First-principles data

1. hexagonal palladium monotelluride (10-11)/hexagonal cadmium selenide (10-10): r²SCAN+rVV10 d_min (film–substrate) 2.57 angstrom, interface dipole -0.16 eV
2. a-HfO2 covered by crystalline Mo3TaC4, with 2 interfacial O atoms per nm²: r2SCAN (remark: a learned potential made the glass; this method failed its lab check) effective work function 4.136 eV
3. fluorite-type mercuric fluoride (111)/orthorhombic barium carbonate (100) junction: r²SCAN+rVV10 with HSE06 band edges valence band lineup (HgF2 measured from BaCO3) -1.47 eV, conduction band lineup (HgF2 measured from BaCO3) -5.25 eV
4. iridium(111)/BaO-terminated barium zirconate (001) (cubic perovskite structure) interface: r²SCAN+rVV10 with HSE06 band edges Φ_Bn 2.44 eV
5. platinum(001)/zirconia(111) (baddeleyite structure) interface: r²SCAN+rVV10 with HSE06 band edges Φ_Bn 2.07 eV
6. La0.5Bi0.5ScO3/potassium tantalate heterostructure, (001) orientation, at the in-plane lattice constant of PbTiO3: a dielectric-dependent hybrid+SOC valence band lineup (La0.5Bi0.5ScO3 measured from KTaO3) 1.141 eV, calculated band gap E_g of La0.5Bi0.5ScO3 3.769 eV, calculated band gap E_g of KTaO3 3.826 eV
7. a-B0.7Al0.3O1.5 on 4H-SiC: dielectric-dependent PBE0 (remark: a learned potential made the glass) calculated dielectric film band gap (E_g) 9.243 eV
8. ErZn12 contact to aluminum nitride (10-10): r2SCAN interfacial energy σ 1.95 J/m²
9. ZrNi3 contact to 4H-SiC(000-1): r2SCAN interfacial energy σ 0.94 J/m²
10. a-ZrO2 covered by vanadium: r2SCAN (remark: a learned potential made the glass) electrode work function (WF) after interface cleavage 3.952 eV, work per unit area to separate the interface without relaxation 3.978 J/m²
11. hexagonal ruthenium(0001)/AlB2-type yttrium disilicide (11-20): r²SCAN+rVV10 W_sep 3.60 J/m², d_min (film–substrate) 2.38 angstrom, work function difference (Ru minus YSi2) 1.36 eV
12. KTaO3/SrZrO3 on PrScO3(001): a dielectric-dependent hybrid+SOC (remark: this method failed a lab check: barrier for electrons) conduction band lineup (SrZrO3 measured from KTaO3) 1.795 eV
13. ScPd contact to aluminum arsenide (001): r2SCAN interfacial energy σ 0.31 J/m²
14. P4/mmm Sr2Nb5O9(001) on C2/m Ga2O3(100): r²SCAN+rVV10 with HSE06 band edges (remark: this method failed a lab check: a barrier's change between two metals on one substrate) Φ_Bn 0.16 eV, Φ_Bp 4.00 eV
15. Hg0.375Cd0.625S0.6875Te0.3125/In0.25Al0.75P0.25Sb0.75 on InAs(110): HSE06+SOC (remark: this method failed a lab check: barrier for electrons) conduction band lineup (In0.25Al0.75P0.25Sb0.75 measured from Hg0.375Cd0.625S0.6875Te0.3125) 1.293 eV
16. Ba(110) on W2C(111) (ζ-Fe2N structure): r²SCAN+rVV10 W_sep 2.18 J/m², work of adhesion (lesser of the work of separation and twice the metal surface energy) 0.80 J/m², contact angle 0 deg, vertical distance across the interface 1.94 angstrom
17. ScRh contact to cadmium sulfide (0001): r2SCAN interfacial energy σ -0.29 J/m²
18. cubic aluminum arsenide (110)/hexagonal potassium phosphide (10-10) junction: r²SCAN+rVV10 with HSE06 band edges valence band lineup (AlAs measured from K3P) -0.81 eV, conduction band lineup (AlAs measured from K3P) 0.30 eV
19. Pm-3m CsPbBr3(110) on Pmc21 AlInN2(100) [wurtzite (11-20)]: r²SCAN+rVV10 W_sep 0.74 J/m², d_min (film–substrate) 2.38 angstrom, interface dipole -0.01 eV
20. cubic HoTl(110)/tetragonal thulium oxyiodide (001): r²SCAN+rVV10 (remark: this method failed a lab check: work of separation) W_sep 0.27 J/m²
21. β-Al0.25In0.5Ga1.25O3/β-In0.25Ga1.75O3 heterostructure, (010) orientation, at the in-plane lattice constant of β-Al0.25In0.5Ga1.25O3: a dielectric-dependent hybrid+SOC conduction band lineup (β-In0.25Ga1.75O3 measured from β-Al0.25In0.5Ga1.25O3) 0.005 eV, calculated band gap E_g of β-Al0.25In0.5Ga1.25O3 4.544 eV, calculated band gap E_g of β-In0.25Ga1.75O3 4.652 eV
22. a-HfO2 covered by crystalline W3Ag, with 7 interfacial O atoms per nm²: r2SCAN (remark: a learned potential made the glass) electrode work function (WF) after interface cleavage 5.534 eV, work per unit area to separate the interface without relaxation 2.633 J/m²
23. cubic ZrRu(111)/rhombohedral bismuth(0001): r²SCAN+rVV10 W_sep 2.68 J/m², d_min (film–substrate) 2.87 angstrom, work function difference (ZrRu minus Bi) -0.04 eV
24. bismuth oxyiodide/platinum diselenide bilayer: r²SCAN+rVV10 with HSE06 band edges (remark: this method failed a lab check: barrier for holes) valence band lineup (PtSe2 measured from BiOI) 0.981 eV
25. MAX-phase Ti2GaN(0001)/rhombohedral zinc metatitanate (0001): r²SCAN+rVV10 with HSE06 band edges (remark: this method failed a lab check: a barrier's change between two metals on one substrate) Φ_Bn 0.67 eV, Φ_Bp 4.09 eV
26. cubic scandium monoselenide (100)/cubic ScAuSn(110): r²SCAN+rVV10 (remark: this method failed a lab check: work of separation) W_sep 1.41 J/m²
27. cobalt(0001)/molybdenum diboride (10−14) (rhombohedral molybdenum diboride structure) interface: r²SCAN+rVV10 vertical distance across the interface 1.70 angstrom
28. tetragonal titanium diantimonide (110)/fergusonite neodymium niobate (010): r²SCAN+rVV10 with HSE06 band edges (remark: this method failed a lab check: a barrier's change between two metals on one substrate; 4f levels left out) Φ_Bn 1.09 eV, Φ_Bp 4.09 eV
29. tantalum nitride (11-20) (P-6m2)/monoclinic hafnium trisulfide (001): r²SCAN+rVV10 d_min (film–substrate) 2.42 angstrom, interface dipole -0.02 eV
30. cubic MgPd(110)/tin selenide (010) (Cmcm): r²SCAN+rVV10 with HSE06 band edges (remark: this method failed a lab check: a barrier's change between two metals on one substrate) Φ_Bn 0.06 eV, Φ_Bp 0.43 eV
31. palladium antimonide contact to zinc oxide (0001): r2SCAN interfacial energy σ 1.16 J/m²
32. Gd on InGaAs2(001): r²SCAN with HSE06 band edges (remark: this method failed a lab check: a barrier's change between two contacts on one III–V crystal; this method failed a lab check: a barrier's change between two nitrides or other such compounds on Si or Ge; 4f levels left out) Φ_Bn -0.25 eV, Φ_Bp 0.77 eV